the reactant complex of the gas-phase ligand exchange Pt(MeCp)(CH3)3 + AlH3 → PtH(MeCp)(CH3)2 + AlH2(CH3), singlet by r2SCAN-D4//ωB97X-D3(BJ) (remark: not checked against measurements) => H_rel (298 K, separated reactants as zero) -91.3 kJ/mol
reactant complex of the gas-phase reaction Hf(CH3CH(CH3)O)4 + SiH3OH → Hf(CH3CH(CH3)O)3(OSiH3) + CH3CH(CH3)OH, singlet; second reactant: a molecular model of a lone silanol, in its smallest model; surface modeled: silica by ωB97M-V//ωB97X-D3(BJ) (remark: not checked against measurements) => H_rel (298 K, separated reactants as zero) -70.3 kJ/mol
intermediate of the gas-phase ligand exchange Co(acac)2 + AlH3 → CoH(acac) + AlH2(acac), quartet, with both the old and the new bonds; acac: acetylacetonate by PBE0-D3(BJ)//ωB97X-D3(BJ) (remark: not checked against measurements) => H_rel (298 K, separated reactants as zero) -133.5 kJ/mol
the reactant complex of the gas-phase reaction SiCl3(CH2CH2CH3) + Si(OH)2(OSiH3)2 → Si(OH)(OSiH3)2(OSiCl2(CH2CH2CH3)) + HCl, singlet; second reactant: a molecular model of a geminal silanol; surface modeled: silica by PBE0-D3(BJ)//ωB97X-D3(BJ) (remark: not checked against measurements) => H_rel (298 K, separated reactants as zero) -26.6 kJ/mol
intermediate of the gas-phase ligand exchange Cu(Me-amd) + AlH3 → CuH + AlH2(Me-amd), singlet, with both the old and the new bonds; Me-amd: N,N'-dimethylacetamidinate by ωB97M-V//ωB97X-D3(BJ) (remark: not checked against measurements) => H_rel (298 K, separated reactants as zero) -283.4 kJ/mol
the reactant complex of the gas-phase reaction MoOF4 + Si(NH2)(OSiH3)3 → Mo(OSi(OSiH3)3)(NH2)F4, singlet; second reactant: a molecular model of an amino group on oxide; surface modeled: silicon oxynitride by PBE0-D3(BJ)//ωB97X-D3(BJ) (remark: not checked against measurements) => H_rel (298 K, separated reactants as zero) -49.4 kJ/mol
the product complex of the gas-phase ligand exchange Cu(iPr-amd) + AlCl3 → CuCl + Al(iPr-amd)Cl2, singlet; iPr-amd: N,N'-diisopropylacetamidinate by PW6B95-D3(BJ)//ωB97X-D3(BJ) (remark: not checked against measurements) => H_rel (298 K, separated reactants as zero) -308.0 kJ/mol
the product complex of the gas-phase ligand exchange MoCl4 + AlH3 → MoHCl3 + AlH2Cl, triplet by r2SCAN-D4//ωB97X-D3(BJ) (remark: not checked against measurements) => H_rel (298 K, separated reactants as zero) -163.2 kJ/mol
intermediate in the gas-phase ligand-exchange reaction MoF6 + AlI3 → MoF5I + AlFI2, singlet, with both the reactant and the product bonds by PBE0-D3(BJ)//ωB97X-D3(BJ) (remark: not checked against measurements) => H_rel (298 K, separated reactants as zero) -33.3 kJ/mol
intermediate in the gas-phase ligand-exchange reaction Rh(CH2CHCH2)(CO)2 + Al(CH3)3 → Rh(CH3)(CO)2 + Al(CH2CHCH2)(CH3)2, singlet, with both the reactant and the product bonds by ωB97M-V//ωB97X-D3(BJ) (remark: not checked against measurements) => H_rel (298 K, separated reactants as zero) -3.7 kJ/mol
intermediate in the gas-phase ligand-exchange reaction RuCl2(CO)3 + BH3 → RuHCl(CO)3 + BH2Cl, singlet, with both the reactant and the product bonds by ωB97M-V//ωB97X-D3(BJ) (remark: not checked against measurements) => H_rel (298 K, separated reactants as zero) -177.0 kJ/mol
pre-reactive complex for gas-phase ligand exchange between ScBr3 and AlH(CH3)2 to form ScHBr2 and Al(CH3)2Br, singlet spin state by PBE0-D3(BJ)//ωB97X-D3(BJ) (remark: not checked against measurements) => H_rel (298 K, separated reactants as zero) -141.9 kJ/mol
reactant complex of the gas-phase protolysis NiCp2 + HCOOH → Ni(HCOO)Cp + CpH, triplet state by PW6B95-D3(BJ)//ωB97X-D3(BJ) (remark: not checked against measurements) => H_rel (298 K, separated reactants as zero) -17.3 kJ/mol
the reactant complex of the gas-phase reaction Mo(cyclo[CH2CHCHCHCHCHCH])(CO)2 + SiH3OH → MoH(cyclo[CH2CHCHCHCHCHCH])(OSiH3)(CO)2, singlet; second reactant: a molecular model of a lone silanol, in its smallest model; surface modeled: silica by PW6B95-D3(BJ)//ωB97X-D3(BJ) (remark: not checked against measurements) => H_rel (298 K, separated reactants as zero) -103.8 kJ/mol
reactant complex of the gas-phase reaction HfCp2Cl2 + HOSiH2OSiH2OH → Hf(OSiH2OSiH2OH)Cp2Cl + HCl, singlet; path: proton relay through the neighboring OH; second reactant: a molecular model of a pair of neighbouring silanols; surface modeled: silica by PBE0-D3(BJ)//ωB97X-D3(BJ) (remark: not checked against measurements) => H_rel (298 K, separated reactants as zero) -49.2 kJ/mol
reactant complex of the gas-phase reaction Si(CH3)3(N(CH3)2) + Si(NH2)(OSiH3)3 → Si(CH3)3(NHSi(OSiH3)3) + HN(CH3)2, singlet; second reactant: a molecular model of an amino group on oxide; surface modeled: silicon oxynitride by r2SCAN-D4//ωB97X-D3(BJ) (remark: not checked against measurements) => H_rel (298 K, separated reactants as zero) -32.0 kJ/mol